Computed values

formula	symmetry	functional	net magnetic moment [μB/atom]
N₄NpPuSr₂	#10	DFT (r2SCAN)	0.88
AsCoGe	#14	DFT (r2SCAN)	0.00